Relaxed structures from a DFT study of an adlayer of Me-amd on Al-terminated NiAl(100)

They can include metastable forms and reference structures, such as a clean host or a free molecule. Learned potentials proposed many of the starting structures, and made any amorphous part.

A slab (Al72C24H54N12Ni54), relaxed in rev-vdW-DF2 with the first 72 atoms held:
216
Lattice="12.2214 0 0 0 12.2214 0 0 0 27.5" pbc="T T F"
Al 2.037 0 6
Al 6.111 0 6
Al 10.184 0 6
Al 0 2.037 6
Al 4.074 2.037 6
Al 8.148 2.037 6
Al 2.037 4.074 6
Al 6.111 4.074 6
Al 10.184 4.074 6
Al 0 6.111 6
Al 4.074 6.111 6
Al 8.148 6.111 6
Al 2.037 8.148 6
Al 6.111 8.148 6
Al 10.184 8.148 6
Al 0 10.184 6
Al 4.074 10.184 6
Al 8.148 10.184 6
Ni 0 0 7.44
Ni 4.074 0 7.44
Ni 8.148 0 7.44
Ni 2.037 2.037 7.44
Ni 6.111 2.037 7.44
Ni 10.184 2.037 7.44
Ni 0 4.074 7.44
Ni 4.074 4.074 7.44
Ni 8.148 4.074 7.44
Ni 2.037 6.111 7.44
Ni 6.111 6.111 7.44
Ni 10.184 6.111 7.44
Ni 0 8.148 7.44
Ni 4.074 8.148 7.44
Ni 8.148 8.148 7.44
Ni 2.037 10.184 7.44
Ni 6.111 10.184 7.44
Ni 10.184 10.184 7.44
Al 2.037 0 8.881
Al 6.111 0 8.881
Al 10.184 0 8.881
Al 0 2.037 8.881
Al 4.074 2.037 8.881
Al 8.148 2.037 8.881
Al 2.037 4.074 8.881
Al 6.111 4.074 8.881
Al 10.184 4.074 8.881
Al 0 6.111 8.881
Al 4.074 6.111 8.881
Al 8.148 6.111 8.881
Al 2.037 8.148 8.881
Al 6.111 8.148 8.881
Al 10.184 8.148 8.881
Al 0 10.184 8.881
Al 4.074 10.184 8.881
Al 8.148 10.184 8.881
Ni 0 0 10.321
Ni 4.074 0 10.321
Ni 8.148 0 10.321
Ni 2.037 2.037 10.321
Ni 6.111 2.037 10.321
Ni 10.184 2.037 10.321
Ni 0 4.074 10.321
Ni 4.074 4.074 10.321
Ni 8.148 4.074 10.321
Ni 2.037 6.111 10.321
Ni 6.111 6.111 10.321
Ni 10.184 6.111 10.321
Ni 0 8.148 10.321
Ni 4.074 8.148 10.321
Ni 8.148 8.148 10.321
Ni 2.037 10.184 10.321
Ni 6.111 10.184 10.321
Ni 10.184 10.184 10.321
Al 4.081 6.105 11.728
Al 10.184 8.148 11.713
Al 4.067 10.19 11.728
Al 2.029 0 11.766
Al 6.09 0.013 11.758
Al 10.187 0.017 11.761
Al 4.074 2.037 11.767
Al 8.165 2.028 11.778
Al 12.204 2.046 11.778
Al 2.058 4.06 11.758
Al 6.118 4.074 11.766
Al 10.182 4.057 11.761
Al 8.162 6.092 11.756
Al 12.217 6.109 11.753
Al 6.099 8.143 11.754
Al 2.049 8.152 11.754
Al 8.152 10.186 11.753
Al 12.207 10.203 11.755
Ni 4.012 0.006 13.243
Ni 4.135 4.067 13.243
Ni 1.995 6.111 13.242
Ni 10.207 6.089 13.224
Ni 4.074 8.148 13.233
Ni 8.089 8.133 13.249
Ni 0.059 8.162 13.249
Ni 6.153 10.183 13.242
Ni 10.163 10.207 13.224
Ni 0.052 0.068 13.302
Ni 1.984 1.996 13.283
Ni 10.185 2.037 13.305
Ni 6.163 2.078 13.283
Ni 8.095 4.006 13.302
Ni 0.052 4.087 13.264
Ni 6.177 6.116 13.273
Ni 1.971 10.178 13.272
Ni 8.096 12.208 13.264
Al 4.093 6.119 14.407
Al 10.184 8.148 14.364
Al 4.054 10.176 14.407
Al 10.19 0.011 14.503
Al 4.074 2.037 14.527
Al 10.179 4.063 14.503
Al 6.048 0.009 14.551
Al 2.099 4.064 14.551
Al 8.192 6.074 14.57
Al 12.213 6.12 14.642
Al 2.039 8.115 14.634
Al 6.109 8.181 14.634
Al 8.157 10.175 14.642
Al 12.178 10.22 14.57
Al 8.117 1.947 14.728
Al 0.031 2.127 14.728
Al 6.131 4.113 14.741
Al 2.016 12.181 14.74
N 5.984 0.109 16.485
N 2.164 3.963 16.485
N 8.205 5.962 16.508
N 12.166 10.33 16.508
H 4.068 4.802 16.592
N 0.19 6.25 16.622
H 10.065 6.896 16.629
N 1.841 7.919 16.591
N 6.309 8.376 16.592
H 10.305 9.395 16.631
N 7.96 10.045 16.621
H 4.082 11.49 16.592
N 7.734 1.624 16.676
N 0.415 2.449 16.677
N 6.514 4.368 16.721
N 1.634 11.925 16.72
H 10.84 4.873 16.787
H 4.631 7.155 16.757
H 3.523 9.136 16.754
H 9.534 11.419 16.785
H 2.763 5.923 16.929
H 8.702 7.955 16.896
H 11.668 8.337 16.895
H 5.388 10.37 16.933
H 11.003 1.203 16.977
H 9.367 2.871 16.977
H 3.132 1.119 17.112
H 5.017 2.951 17.112
C 3.094 4.893 17.092
C 9.079 6.954 17.107
C 11.292 9.338 17.107
C 5.055 11.401 17.093
C 6.794 0.845 17.242
C 1.356 3.227 17.242
C 7.453 5.166 17.268
C 1.03 7.083 17.264
C 7.121 9.212 17.265
C 0.696 11.127 17.268
C 11.565 5.386 17.445
C 5.454 7.51 17.394
C 2.699 8.784 17.391
C 8.808 10.909 17.443
C 11.695 1.813 17.577
C 8.675 2.26 17.577
C 2.426 0.48 17.669
C 5.723 3.591 17.669
H 5.978 6.621 17.759
H 2.177 9.675 17.755
H 12.127 4.609 17.961
H 8.247 11.688 17.957
H 9.263 1.515 18.138
H 11.108 2.558 18.14
H 3.249 4.741 18.166
H 10.998 5.939 18.204
H 9.212 6.857 18.193
H 11.159 9.434 18.193
H 9.373 10.356 18.204
H 4.898 11.555 18.167
H 1.806 1.124 18.29
H 12.165 1.15 18.315
H 6.343 2.948 18.29
H 8.205 2.922 18.315
H 5.021 8.025 18.259
H 3.131 8.269 18.258
H 5.148 4.232 18.356
H 3 12.06 18.355
C 6.612 0.775 18.758
C 1.539 3.296 18.758
C 7.688 5.192 18.775
C 1.085 7.1 18.778
C 7.067 9.194 18.778
C 0.462 11.1 18.775
H 5.609 1.133 19.04
H 2.542 2.939 19.039
H 8.745 4.984 19
H 11.626 11.306 19.001
H 1.461 4.327 19.128
H 2.054 6.714 19.137
H 6.096 9.575 19.138
H 6.689 11.965 19.127
H 7.46 6.181 19.199
H 0.298 6.5 19.24
H 0.996 8.125 19.163
H 7.163 8.17 19.163
H 7.851 9.799 19.24
H 0.691 10.111 19.199
H 7.35 1.369 19.305
H 0.802 2.701 19.305
H 7.078 4.469 19.32
H 1.07 11.824 19.32

A slab (Al72C24H54N12Ni54), relaxed in rev-vdW-DF2 with the first 72 atoms held:
216
Lattice="12.2214 0 0 0 12.2214 0 0 0 27.5" pbc="T T F"
Al 2.037 0 6
Al 6.111 0 6
Al 10.184 0 6
Al 0 2.037 6
Al 4.074 2.037 6
Al 8.148 2.037 6
Al 2.037 4.074 6
Al 6.111 4.074 6
Al 10.184 4.074 6
Al 0 6.111 6
Al 4.074 6.111 6
Al 8.148 6.111 6
Al 2.037 8.148 6
Al 6.111 8.148 6
Al 10.184 8.148 6
Al 0 10.184 6
Al 4.074 10.184 6
Al 8.148 10.184 6
Ni 0 0 7.44
Ni 4.074 0 7.44
Ni 8.148 0 7.44
Ni 2.037 2.037 7.44
Ni 6.111 2.037 7.44
Ni 10.184 2.037 7.44
Ni 0 4.074 7.44
Ni 4.074 4.074 7.44
Ni 8.148 4.074 7.44
Ni 2.037 6.111 7.44
Ni 6.111 6.111 7.44
Ni 10.184 6.111 7.44
Ni 0 8.148 7.44
Ni 4.074 8.148 7.44
Ni 8.148 8.148 7.44
Ni 2.037 10.184 7.44
Ni 6.111 10.184 7.44
Ni 10.184 10.184 7.44
Al 2.037 0 8.881
Al 6.111 0 8.881
Al 10.184 0 8.881
Al 0 2.037 8.881
Al 4.074 2.037 8.881
Al 8.148 2.037 8.881
Al 2.037 4.074 8.881
Al 6.111 4.074 8.881
Al 10.184 4.074 8.881
Al 0 6.111 8.881
Al 4.074 6.111 8.881
Al 8.148 6.111 8.881
Al 2.037 8.148 8.881
Al 6.111 8.148 8.881
Al 10.184 8.148 8.881
Al 0 10.184 8.881
Al 4.074 10.184 8.881
Al 8.148 10.184 8.881
Ni 0 0 10.321
Ni 4.074 0 10.321
Ni 8.148 0 10.321
Ni 2.037 2.037 10.321
Ni 6.111 2.037 10.321
Ni 10.184 2.037 10.321
Ni 0 4.074 10.321
Ni 4.074 4.074 10.321
Ni 8.148 4.074 10.321
Ni 2.037 6.111 10.321
Ni 6.111 6.111 10.321
Ni 10.184 6.111 10.321
Ni 0 8.148 10.321
Ni 4.074 8.148 10.321
Ni 8.148 8.148 10.321
Ni 2.037 10.184 10.321
Ni 6.111 10.184 10.321
Ni 10.184 10.184 10.321
Al 10.175 0.016 11.749
Al 8.155 2.045 11.746
Al 2.029 4.061 11.731
Al 4.068 6.122 11.749
Al 2.045 8.155 11.74
Al 8.139 10.171 11.736
Al 2.042 12.218 11.747
Al 0.005 2.041 11.77
Al 4.057 2.029 11.761
Al 6.133 4.069 11.762
Al 10.175 4.089 11.771
Al 8.152 6.107 11.756
Al 12.218 6.102 11.757
Al 6.122 8.145 11.773
Al 10.164 8.144 11.764
Al 0.02 10.184 11.759
Al 4.071 10.193 11.768
Al 6.111 12.208 11.758
Ni 6.068 2.017 13.243
Ni 4.117 4.07 13.236
Ni 2.011 6.096 13.2
Ni 12.179 8.14 13.238
Ni 10.229 10.193 13.239
Ni 8.121 12.206 13.209
Ni 4.138 0.001 13.29
Ni 2.005 2.007 13.258
Ni 10.255 2.118 13.283
Ni 8.175 4.084 13.274
Ni 12.147 4.054 13.311
Ni 6.075 6.091 13.26
Ni 10.244 6.128 13.294
Ni 8.119 8.115 13.273
Ni 4.149 8.214 13.281
Ni 2.069 10.194 13.259
Ni 6.042 10.152 13.316
Ni 12.184 12.218 13.254
Al 2.016 4.043 14.414
Al 2.06 8.158 14.436
Al 8.13 10.154 14.425
Al 10.14 0.027 14.531
Al 8.169 2.046 14.45
Al 4.024 6.123 14.529
Al 8.146 6.101 14.494
Al 2.037 12.213 14.469
Al 6.168 0.009 14.646
Al 4.063 2.05 14.617
Al 6.114 4.029 14.632
Al 0.06 6.133 14.635
Al 10.184 8.177 14.631
Al 0.014 10.157 14.617
Al 12.198 1.97 14.722
Al 10.202 4.16 14.744
Al 6.084 8.06 14.73
Al 4.089 10.251 14.736
N 10.106 0.098 16.463
N 3.982 6.17 16.461
N 4.227 2.204 16.566
N 5.904 3.832 16.588
H 2.086 5.283 16.587
N 0.039 6.056 16.605
N 10.384 8.361 16.58
N 12.059 9.993 16.573
H 8.217 11.422 16.602
N 6.13 12.13 16.618
H 2.489 1.065 16.717
H 7.705 1.286 16.735
N 11.803 1.677 16.673
N 10.554 4.453 16.707
H 7.612 5.009 16.75
H 1.673 7.363 16.699
N 5.689 7.734 16.68
N 4.434 10.511 16.7
H 1.577 11.125 16.71
H 3.42 4.181 16.776
H 8.693 7.156 16.76
H 9.557 10.328 16.783
H 1.156 2.998 17.027
H 8.972 3.125 16.993
C 3.083 5.185 17.034
H 7.259 9.055 17.037
H 2.844 9.188 16.974
C 9.216 11.33 17.044
C 10.882 0.864 17.228
C 5.037 3.042 17.237
C 4.765 6.922 17.23
C 11.197 9.21 17.236
C 11.45 5.254 17.308
C 5.325 11.311 17.31
C 6.955 0.824 17.4
C 3.303 1.422 17.368
C 6.811 4.624 17.4
C 0.89 6.965 17.366
C 9.466 7.6 17.408
C 0.743 10.813 17.358
C 0.43 2.403 17.602
C 9.686 3.703 17.6
C 6.545 8.447 17.612
C 3.57 9.744 17.585
H 0.339 7.824 17.747
H 0.281 11.729 17.743
H 3.769 0.532 17.811
H 6.372 1.637 17.831
H 6.338 5.494 17.869
H 9.95 6.773 17.943
H 2.969 5.25 18.124
H 9.112 11.394 18.135
H 7.489 0.34 18.227
H 2.86 2.009 18.18
H 10.23 3.001 18.238
H 12.093 3.089 18.245
H 7.274 4.02 18.19
H 1.387 6.492 18.221
H 8.971 8.23 18.155
H 4.12 9.025 18.196
H 1.166 10.258 18.204
H 0.983 1.72 18.266
H 9.123 4.372 18.265
H 7.11 7.754 18.254
H 5.993 9.121 18.275
H 3.02 10.398 18.275
C 10.696 0.79 18.74
C 4.573 6.844 18.742
C 11.07 9.293 18.75
C 4.899 3.114 18.751
C 11.595 5.282 18.826
C 5.462 11.327 18.828
H 9.654 1.022 19.008
H 3.949 3.6 19.026
H 3.539 7.111 19.01
H 10.099 9.732 19.029
H 0.376 4.927 19.119
H 4.744 5.826 19.117
H 6.48 11.024 19.122
H 10.906 12.003 19.119
H 5.321 0.12 19.227
H 4.874 2.117 19.208
H 5.707 3.676 19.226
H 11.513 6.305 19.216
H 11.099 8.3 19.217
H 11.851 9.901 19.212
H 11.343 1.481 19.287
H 10.857 4.669 19.348
H 5.243 7.507 19.296
H 4.756 10.67 19.34

A slab (Al72C28H63N14Ni54), relaxed in rev-vdW-DF2 with the first 72 atoms held:
231
Lattice="12.2214 0 0 0 12.2214 0 0 0 27.5" pbc="T T F"
Al 2.037 0 6
Al 6.111 0 6
Al 10.184 0 6
Al 0 2.037 6
Al 4.074 2.037 6
Al 8.148 2.037 6
Al 2.037 4.074 6
Al 6.111 4.074 6
Al 10.184 4.074 6
Al 0 6.111 6
Al 4.074 6.111 6
Al 8.148 6.111 6
Al 2.037 8.148 6
Al 6.111 8.148 6
Al 10.184 8.148 6
Al 0 10.184 6
Al 4.074 10.184 6
Al 8.148 10.184 6
Ni 0 0 7.44
Ni 4.074 0 7.44
Ni 8.148 0 7.44
Ni 2.037 2.037 7.44
Ni 6.111 2.037 7.44
Ni 10.184 2.037 7.44
Ni 0 4.074 7.44
Ni 4.074 4.074 7.44
Ni 8.148 4.074 7.44
Ni 2.037 6.111 7.44
Ni 6.111 6.111 7.44
Ni 10.184 6.111 7.44
Ni 0 8.148 7.44
Ni 4.074 8.148 7.44
Ni 8.148 8.148 7.44
Ni 2.037 10.184 7.44
Ni 6.111 10.184 7.44
Ni 10.184 10.184 7.44
Al 2.037 0 8.881
Al 6.111 0 8.881
Al 10.184 0 8.881
Al 0 2.037 8.881
Al 4.074 2.037 8.881
Al 8.148 2.037 8.881
Al 2.037 4.074 8.881
Al 6.111 4.074 8.881
Al 10.184 4.074 8.881
Al 0 6.111 8.881
Al 4.074 6.111 8.881
Al 8.148 6.111 8.881
Al 2.037 8.148 8.881
Al 6.111 8.148 8.881
Al 10.184 8.148 8.881
Al 0 10.184 8.881
Al 4.074 10.184 8.881
Al 8.148 10.184 8.881
Ni 0 0 10.321
Ni 4.074 0 10.321
Ni 8.148 0 10.321
Ni 2.037 2.037 10.321
Ni 6.111 2.037 10.321
Ni 10.184 2.037 10.321
Ni 0 4.074 10.321
Ni 4.074 4.074 10.321
Ni 8.148 4.074 10.321
Ni 2.037 6.111 10.321
Ni 6.111 6.111 10.321
Ni 10.184 6.111 10.321
Ni 0 8.148 10.321
Ni 4.074 8.148 10.321
Ni 8.148 8.148 10.321
Ni 2.037 10.184 10.321
Ni 6.111 10.184 10.321
Ni 10.184 10.184 10.321
Al 6.12 4.055 11.734
Al 4.04 6.117 11.685
Al 8.152 6.131 11.731
Al 12.195 6.075 11.722
Al 2.011 8.171 11.712
Al 6.146 8.179 11.697
Al 0.017 10.167 11.729
Al 2.055 0.004 11.769
Al 6.132 0.029 11.795
Al 4.089 2.021 11.774
Al 8.157 2.037 11.805
Al 12.213 1.998 11.779
Al 1.999 4.041 11.754
Al 10.181 4.059 11.805
Al 10.144 8.137 11.754
Al 4.112 10.226 11.761
Al 8.146 10.212 11.799
Al 10.202 12.211 11.786
Ni 6.013 6.088 13.076
Ni 4.054 4.093 13.185
Ni 2.036 6.076 13.155
Ni 12.041 8.041 13.241
Ni 4.085 8.195 13.16
Ni 4.071 0.019 13.338
Ni 8.259 0.038 13.327
Ni 2.056 2.025 13.269
Ni 6.092 2.156 13.334
Ni 12.172 3.871 13.348
Ni 8.133 4.104 13.3
Ni 10.153 6.138 13.303
Ni 10.2 10.119 13.269
Ni 6.101 10.196 13.309
Ni 2.227 10.293 13.315
Ni 0.043 12.16 13.273
Ni 10.203 2 13.394
Ni 8.328 8.346 13.464
Al 6.17 8.087 14.321
Al 1.982 8.159 14.342
Al 0.019 5.978 14.389
Al 8.087 6.208 14.393
Al 0.119 10.077 14.375
Al 6.121 0.057 14.517
Al 4.005 6.138 14.453
Al 4.087 2.151 14.646
Al 2.014 4.034 14.608
Al 6.061 4.267 14.634
Al 2.116 0.046 14.702
Al 0.034 1.88 14.732
Al 8.133 2.078 14.689
Al 10.135 4.076 14.689
Al 10.269 12.089 14.658
Al 4.114 10.066 14.8
Al 8.099 10.335 14.777
Al 10.214 8.118 14.946
H 5.422 7.606 16.123
H 0.306 11.209 16.241
H 0.127 6.874 16.293
H 6.499 9.052 16.283
H 8.043 5.142 16.435
N 3.888 6.051 16.377
N 4.123 2.679 16.543
N 5.973 5.098 16.459
H 1.838 6.151 16.503
N 10.429 11.288 16.469
N 2.215 0.383 16.644
N 8.298 2.313 16.639
N 2.096 3.787 16.553
N 9.803 4.07 16.638
N 0.168 1.458 16.679
H 5.747 1.454 16.72
H 0.07 4.096 16.692
H 2.648 7.7 16.726
C 5.604 8.552 16.686
N 4.42 9.377 16.68
H 4.229 12.036 16.734
H 7.369 0.496 16.843
H 10.362 1.679 16.835
H 10.98 5.74 16.777
N 8.231 10.657 16.758
N 10.709 8.019 16.938
H 0.611 8.457 16.86
C 2.707 6.627 16.957
C 11.744 10.917 16.955
C 7.227 5.514 17.062
C 4.914 5.633 17.098
H 7.339 6.608 17.131
C 12.108 7.648 17.057
H 11.783 9.843 17.125
C 3.149 3.297 17.21
H 6.182 10.839 17.219
C 1.221 0.944 17.328
C 5.307 2.291 17.269
H 6.043 3.105 17.299
C 8.98 3.254 17.292
C 9.433 10.9 17.273
C 3.403 0.056 17.416
C 0.94 4.126 17.353
C 10.355 5.141 17.432
C 7.868 1.223 17.484
C 11.22 1.659 17.502
H 5.909 8.193 17.67
C 7.14 10.659 17.728
H 0.988 5.126 17.812
H 9.565 5.789 17.828
H 8.737 0.741 17.944
C 3.708 9.375 17.857
N 2.41 9.513 17.852
H 12.012 11.404 17.894
H 3.713 0.892 18.038
H 0.147 7.176 18.011
H 11.264 2.596 18.077
H 7.391 5.111 18.075
H 2.638 6.532 18.052
C 10.007 7.945 18.118
H 3.223 11.427 18.067
H 11.064 0.845 18.221
H 0.772 3.413 18.166
N 8.702 7.948 18.152
H 7.108 9.699 18.248
H 7.19 1.515 18.296
H 5.119 1.945 18.297
H 10.972 4.781 18.274
H 7.252 11.443 18.491
C 5.007 5.874 18.588
C 3.221 3.438 18.718
C 1.193 0.9 18.849
C 8.848 3.309 18.804
H 5.502 6.827 18.802
C 9.678 10.813 18.77
H 0.685 9.797 18.983
H 10.624 10.313 18.989
H 7.795 3.213 19.103
H 4.247 3.588 19.058
H 2.616 4.281 19.07
H 5.606 5.096 19.077
H 4.028 5.916 19.071
H 5.515 9.253 19.138
C 1.753 9.6 19.135
H 0.535 0.091 19.204
H 2.854 2.542 19.231
H 9.238 4.233 19.235
C 4.428 9.311 19.196
H 9.746 11.824 19.209
H 2.174 0.699 19.281
H 0.794 1.826 19.283
H 9.383 2.466 19.272
H 6.988 7.682 19.312
H 8.886 10.276 19.294
C 8.076 7.74 19.439
C 10.773 7.804 19.435
H 11.76 8.269 19.428
H 10.911 6.739 19.694
H 1.832 8.663 19.727
H 4.061 8.48 19.819
H 4.192 10.236 19.751
H 2.136 10.411 19.79
H 8.379 6.795 19.939
H 8.248 8.55 20.18
H 10.204 8.256 20.255

A slab (Al72C28H63N14Ni54), relaxed in rev-vdW-DF2 with the first 72 atoms held:
231
Lattice="12.2214 0 0 0 12.2214 0 0 0 27.5" pbc="T T F"
Al 2.037 0 6
Al 6.111 0 6
Al 10.184 0 6
Al 0 2.037 6
Al 4.074 2.037 6
Al 8.148 2.037 6
Al 2.037 4.074 6
Al 6.111 4.074 6
Al 10.184 4.074 6
Al 0 6.111 6
Al 4.074 6.111 6
Al 8.148 6.111 6
Al 2.037 8.148 6
Al 6.111 8.148 6
Al 10.184 8.148 6
Al 0 10.184 6
Al 4.074 10.184 6
Al 8.148 10.184 6
Ni 0 0 7.44
Ni 4.074 0 7.44
Ni 8.148 0 7.44
Ni 2.037 2.037 7.44
Ni 6.111 2.037 7.44
Ni 10.184 2.037 7.44
Ni 0 4.074 7.44
Ni 4.074 4.074 7.44
Ni 8.148 4.074 7.44
Ni 2.037 6.111 7.44
Ni 6.111 6.111 7.44
Ni 10.184 6.111 7.44
Ni 0 8.148 7.44
Ni 4.074 8.148 7.44
Ni 8.148 8.148 7.44
Ni 2.037 10.184 7.44
Ni 6.111 10.184 7.44
Ni 10.184 10.184 7.44
Al 2.037 0 8.881
Al 6.111 0 8.881
Al 10.184 0 8.881
Al 0 2.037 8.881
Al 4.074 2.037 8.881
Al 8.148 2.037 8.881
Al 2.037 4.074 8.881
Al 6.111 4.074 8.881
Al 10.184 4.074 8.881
Al 0 6.111 8.881
Al 4.074 6.111 8.881
Al 8.148 6.111 8.881
Al 2.037 8.148 8.881
Al 6.111 8.148 8.881
Al 10.184 8.148 8.881
Al 0 10.184 8.881
Al 4.074 10.184 8.881
Al 8.148 10.184 8.881
Ni 0 0 10.321
Ni 4.074 0 10.321
Ni 8.148 0 10.321
Ni 2.037 2.037 10.321
Ni 6.111 2.037 10.321
Ni 10.184 2.037 10.321
Ni 0 4.074 10.321
Ni 4.074 4.074 10.321
Ni 8.148 4.074 10.321
Ni 2.037 6.111 10.321
Ni 6.111 6.111 10.321
Ni 10.184 6.111 10.321
Ni 0 8.148 10.321
Ni 4.074 8.148 10.321
Ni 8.148 8.148 10.321
Ni 2.037 10.184 10.321
Ni 6.111 10.184 10.321
Ni 10.184 10.184 10.321
Al 10.185 0.05 11.688
Al 8.131 2.018 11.726
Al 0.006 2.071 11.738
Al 6.078 4.086 11.721
Al 10.197 4.089 11.718
Al 8.111 6.091 11.738
Al 10.174 8.168 11.701
Al 0.074 10.179 11.711
Al 8.11 10.161 11.738
Al 4.083 2.037 11.785
Al 2.04 4.096 11.783
Al 0.032 6.107 11.772
Al 4.041 6.147 11.825
Al 2.101 8.132 11.84
Al 6.041 8.129 11.821
Al 4.094 10.15 11.84
Al 2.092 12.185 11.789
Al 6.084 12.163 11.795
Ni 10.244 10.278 12.936
Ni 0.003 0.033 13.116
Ni 8.167 0.004 13.165
Ni 2.025 1.996 13.219
Ni 10.178 2.005 13.239
Ni 8.135 3.966 13.158
Ni 10.186 6.249 13.166
Ni 8.082 8.092 13.192
Ni 0.028 8.156 13.197
Ni 6.131 1.923 13.292
Ni 0.039 4.075 13.306
Ni 4.022 4.16 13.286
Ni 4.116 0.046 13.396
Ni 5.968 6.161 13.375
Ni 6.138 10.012 13.444
Ni 2.083 10.118 13.374
Ni 2.043 6.118 13.461
Ni 4.093 8.008 13.655
Al 6.127 4.045 14.355
Al 10.166 4.124 14.371
Al 8.171 6.043 14.444
Al 10.172 8.376 14.45
Al 0.012 10.235 14.469
Al 8.231 10.156 14.471
Al 10.159 12.144 14.544
Al 8.177 2.036 14.619
Al 12.211 1.96 14.557
Al 4.055 2.108 14.617
Al 2.014 4.002 14.649
Al 12.105 6.182 14.606
Al 4.1 10.19 14.607
Al 2.018 0.018 14.685
Al 6.274 12.151 14.693
Al 1.931 8.107 14.848
Al 4.017 5.973 15.026
Al 6.3 7.979 14.966
N 9.417 9.653 15.887
H 5.529 3.874 16.146
N 11.631 10.546 16.17
C 10.243 10.896 16.233
H 9.9 5.575 16.39
N 12.147 1.624 16.468
N 3.891 2.346 16.538
N 2.027 3.67 16.549
N 11.701 6.621 16.461
N 8.021 2.06 16.576
H 10.769 3.176 16.586
H 0.124 4.403 16.569
H 6.623 5.291 16.633
N 7.006 12.191 16.59
N 1.8 0.273 16.652
H 8.52 4.091 16.714
H 8.79 7.839 16.691
H 6.489 10.193 16.722
H 4.221 7.842 16.777
N 1.397 7.918 16.776
C 5.714 4.714 16.868
H 3.524 11.363 16.926
H 5.006 0.667 16.964
H 10.115 1.6 16.965
H 5.88 2.19 17.044
N 4.508 5.489 16.99
N 6.278 7.974 16.992
C 9.217 8.788 17.03
H 4.766 9.494 16.985
C 11 2.228 17.096
C 10.614 5.942 17.14
H 1.131 10.217 17.138
C 0.794 0.948 17.222
C 7.554 0.996 17.249
C 2.95 3.002 17.215
C 4.934 1.705 17.28
C 0.943 4.274 17.277
C 0.336 7.275 17.265
C 4.955 8.452 17.311
H 2.864 9.301 17.253
C 8.33 3.241 17.38
C 0.091 10.323 17.392
C 6.573 11.06 17.383
H 10.182 8.578 17.511
C 2.768 11.871 17.544
C 9.875 11.35 17.634
H 1.272 5.238 17.681
H 8.81 11.495 17.711
H 5.908 4.125 17.766
H 10.944 5.085 17.751
H 10.053 6.612 17.784
C 2.243 8.569 17.769
H 8.546 9.214 17.784
H 10.364 0.069 17.885
H 11.981 9.43 17.942
H 5.598 11.235 17.878
H 9.196 3.11 18.043
H 7.499 3.518 18.038
H 0.574 3.649 18.098
C 6.955 7.585 18.132
H 0.006 11.149 18.104
H 3.292 0.372 18.175
H 11.138 2.46 18.161
N 7.771 6.569 18.154
H 7.287 10.779 18.166
H 2.324 11.123 18.213
C 4.149 5.626 18.319
H 2.848 7.81 18.263
H 4.807 1.72 18.368
H 4.714 8.379 18.378
H 10.158 10.624 18.417
H 1.686 9.11 18.542
C 0.598 0.963 18.735
C 2.962 2.956 18.727
N 2.941 5.926 18.708
C 0.032 7.24 18.75
C 7.603 1.05 18.764
H 11.824 0.592 19.01
H 11.299 7.743 18.969
H 8.625 1.261 19.112
H 2.86 1.935 19.108
H 6.969 1.871 19.132
H 0.666 1.982 19.134
H 3.917 3.327 19.103
H 6.217 5.432 19.053
H 12.132 6.198 19.078
H 7.26 0.13 19.243
H 2.183 3.577 19.165
H 1.333 0.349 19.26
H 9.017 5.337 19.298
H 6.191 9.327 19.272
C 5.195 5.413 19.416
C 8.448 6.274 19.405
H 0.805 7.697 19.363
C 6.776 8.414 19.409
H 9.17 7.058 19.719
H 7.774 8.703 19.777
H 5.035 4.476 19.974
C 2.679 5.984 20.131
H 5.085 6.213 20.161
H 6.312 7.832 20.219
H 1.597 5.901 20.307
H 7.759 6.139 20.262
H 3.001 6.943 20.593
H 3.153 5.179 20.723
